Q: What does r²SCAN+rVV10 give for non-crystalline Si–Mg–Sr–O (20.9 at.% Si, 12.3 at.% Mg, 6.3 at.% Sr and 60.5 at.% O) (remark: a learned potential made the glass)?
A: The harmonic lattice specific heat C$_V$ at 500 K is 0.857 J g⁻¹ K⁻¹ and the harmonic lattice specific heat C$_V$ at 600 K is 0.903 J g⁻¹ K⁻¹.

Q: What does r²SCAN+rVV10 give for amorphous Zr54Hf38Ba8 oxynitride with 50% N (remark: a learned potential made the glass)?
A: The harmonic lattice specific heat C$_V$ at 500 K is 0.376 J g⁻¹ K⁻¹ and the harmonic lattice specific heat C$_V$ at 600 K is 0.388 J g⁻¹ K⁻¹.

Q: What does r²SCAN+rVV10 give for non-crystalline Nb–Zr–Te–O (17.6 at.% Nb, 5.5 at.% Zr, 7.3 at.% Te and 69.6 at.% O) (remark: a learned potential made the glass)?
A: The harmonic lattice specific heat C$_V$ at 500 K is 0.529 J g⁻¹ K⁻¹ and the harmonic lattice specific heat C$_V$ at 600 K is 0.547 J g⁻¹ K⁻¹.

Q: What does r²SCAN+rVV10 give for non-crystalline AsTeSe (atomic ratio As:Te:Se = 5:28:67) (remark: a learned potential made the glass)?
A: The harmonic lattice specific heat C$_V$ at 100 K is 0.208 J g⁻¹ K⁻¹, the harmonic lattice specific heat C$_V$ at 150 K is 0.237 J g⁻¹ K⁻¹, the harmonic lattice specific heat C$_V$ at 200 K is 0.250 J g⁻¹ K⁻¹, the harmonic lattice specific heat C$_V$ at 250 K is 0.257 J g⁻¹ K⁻¹, the harmonic lattice specific heat C$_V$ at 300 K is 0.260 J g⁻¹ K⁻¹ and the harmonic lattice specific heat C$_V$ at 400 K is 0.264 J g⁻¹ K⁻¹.

Q: What does r²SCAN+rVV10 give for non-crystalline Zn–Ga–Si–O (22.7 at.% Zn, 16.6 at.% Ga, 4.4 at.% Si and 56.3 at.% O) (remark: a learned potential made the glass)?
A: The harmonic lattice specific heat C$_V$ at 500 K is 0.602 J g⁻¹ K⁻¹ and the harmonic lattice specific heat C$_V$ at 600 K is 0.623 J g⁻¹ K⁻¹.

Task: estimate the r²SCAN result for a-NiTiB (atomic ratio Ni:Ti:B = 50:28:22) (remark: a learned potential made the glass).
Answer: harmonic lattice specific heat C$_V$ at 100 K 0.240 J g⁻¹ K⁻¹, harmonic lattice specific heat C$_V$ at 150 K 0.342 J g⁻¹ K⁻¹, harmonic lattice specific heat C$_V$ at 200 K 0.405 J g⁻¹ K⁻¹, harmonic lattice specific heat C$_V$ at 250 K 0.444 J g⁻¹ K⁻¹, harmonic lattice specific heat C$_V$ at 300 K 0.471 J g⁻¹ K⁻¹ and harmonic lattice specific heat C$_V$ at 400 K 0.502 J g⁻¹ K⁻¹

Task: estimate the r²SCAN+rVV10 result for non-crystalline SiC$_{1.632}$ (mass density 2.567 g cm⁻³) (remark: a learned potential made the glass).
Answer: harmonic lattice specific heat C$_V$ at 500 K 1.06 J g⁻¹ K⁻¹ and harmonic lattice specific heat C$_V$ at 600 K 1.13 J g⁻¹ K⁻¹

Q: What does r²SCAN give for a-FeZrB (atomic ratio Fe:Zr:B = 61:8:31) (remark: a learned potential made the glass)?
A: The harmonic lattice specific heat C$_V$ at 100 K is 0.219 J g⁻¹ K⁻¹, the harmonic lattice specific heat C$_V$ at 150 K is 0.320 J g⁻¹ K⁻¹, the harmonic lattice specific heat C$_V$ at 200 K is 0.387 J g⁻¹ K⁻¹, the harmonic lattice specific heat C$_V$ at 250 K is 0.431 J g⁻¹ K⁻¹, the harmonic lattice specific heat C$_V$ at 300 K is 0.460 J g⁻¹ K⁻¹ and the harmonic lattice specific heat C$_V$ at 400 K is 0.496 J g⁻¹ K⁻¹.

Task: estimate the r²SCAN+rVV10 result for amorphous Sb31Ge23P7Se39 (remark: a learned potential made the glass).
Answer: harmonic lattice specific heat C$_V$ at 100 K 0.205 J g⁻¹ K⁻¹, harmonic lattice specific heat C$_V$ at 150 K 0.240 J g⁻¹ K⁻¹, harmonic lattice specific heat C$_V$ at 200 K 0.257 J g⁻¹ K⁻¹, harmonic lattice specific heat C$_V$ at 250 K 0.266 J g⁻¹ K⁻¹, harmonic lattice specific heat C$_V$ at 300 K 0.272 J g⁻¹ K⁻¹ and harmonic lattice specific heat C$_V$ at 400 K 0.277 J g⁻¹ K⁻¹

Q: What does r²SCAN+rVV10 give for non-crystalline Si–O–B–Na–Al (25.46 at.% Si, 64.04 at.% O, 7.06 at.% B, 2.64 at.% Na and 0.8 at.% Al) (remark: a learned potential made the glass)?
A: The harmonic lattice specific heat C$_V$ at 500 K is 1.01 J g⁻¹ K⁻¹ and the harmonic lattice specific heat C$_V$ at 600 K is 1.08 J g⁻¹ K⁻¹.

Q: What does r²SCAN+rVV10 give for non-crystalline Nb–Ta–Ti–O (20.1 at.% Nb, 5.2 at.% Ta, 3.8 at.% Ti and 70.9 at.% O) (remark: a learned potential made the glass; the cells have voids)?
A: The harmonic lattice specific heat C$_V$ at 100 K is 0.185 J g⁻¹ K⁻¹, the harmonic lattice specific heat C$_V$ at 150 K is 0.278 J g⁻¹ K⁻¹, the harmonic lattice specific heat C$_V$ at 200 K is 0.350 J g⁻¹ K⁻¹, the harmonic lattice specific heat C$_V$ at 250 K is 0.405 J g⁻¹ K⁻¹, the harmonic lattice specific heat C$_V$ at 300 K is 0.446 J g⁻¹ K⁻¹ and the harmonic lattice specific heat C$_V$ at 400 K is 0.499 J g⁻¹ K⁻¹.

Task: estimate the r²SCAN+rVV10 result for amorphous Sb50As19S31 (remark: a learned potential made the glass).
Answer: harmonic lattice specific heat C$_V$ at 500 K 0.287 J g⁻¹ K⁻¹ and harmonic lattice specific heat C$_V$ at 600 K 0.289 J g⁻¹ K⁻¹

Q: What does r²SCAN+rVV10 give for non-crystalline Si–Zr–O–N (30.4 at.% Si, 8.6 at.% Zr, 27.5 at.% O and 33.6 at.% N) (remark: a learned potential made the glass)?
A: The harmonic lattice specific heat C$_V$ at 100 K is 0.183 J g⁻¹ K⁻¹, the harmonic lattice specific heat C$_V$ at 150 K is 0.309 J g⁻¹ K⁻¹, the harmonic lattice specific heat C$_V$ at 200 K is 0.420 J g⁻¹ K⁻¹, the harmonic lattice specific heat C$_V$ at 250 K is 0.514 J g⁻¹ K⁻¹, the harmonic lattice specific heat C$_V$ at 300 K is 0.592 J g⁻¹ K⁻¹ and the harmonic lattice specific heat C$_V$ at 400 K is 0.707 J g⁻¹ K⁻¹.

Task: estimate the r²SCAN result for amorphous Fe45B29W14Mn12 (remark: a learned potential made the glass).
Answer: harmonic lattice specific heat C$_V$ at 100 K 0.171 J g⁻¹ K⁻¹, harmonic lattice specific heat C$_V$ at 150 K 0.243 J g⁻¹ K⁻¹, harmonic lattice specific heat C$_V$ at 200 K 0.289 J g⁻¹ K⁻¹, harmonic lattice specific heat C$_V$ at 250 K 0.320 J g⁻¹ K⁻¹, harmonic lattice specific heat C$_V$ at 300 K 0.341 J g⁻¹ K⁻¹ and harmonic lattice specific heat C$_V$ at 400 K 0.366 J g⁻¹ K⁻¹

Q: What does r²SCAN+rVV10 give for non-crystalline BN:H (69 at.% B, 10 at.% N and 21 at.% H, mass density 1.824 g cm⁻³) (remark: a learned potential made the glass; the alloy has partly unmixed)?
A: The harmonic lattice specific heat C$_V$ at 500 K is 1.82 J g⁻¹ K⁻¹ and the harmonic lattice specific heat C$_V$ at 600 K is 2.01 J g⁻¹ K⁻¹.

Q: What does r²SCAN+rVV10 give for amorphous Nb62Ti20W11Si7 oxide (remark: a learned potential made the glass; the cells have voids)?
A: The harmonic lattice specific heat C$_V$ at 500 K is 0.580 J g⁻¹ K⁻¹ and the harmonic lattice specific heat C$_V$ at 600 K is 0.603 J g⁻¹ K⁻¹.